DFT results

At the PBEsol level, a (01-15) slab of rhombohedral LaPdPt2 in R-3m shows a γ_surf of 1.56 J m-2.
At the the study of doping limits (r2SCAN, against HSE06's band edges) level, Cu3Ga4PS6 in R3 shows a lowest Fermi level attainable by p-type doping, referenced to the VBM of 0.12 eV, an EC − EF at the n-type doping limit of 0.75 eV and a min(n-type doping limit below CBM, p-type doping limit above VBM) of 0.12 eV.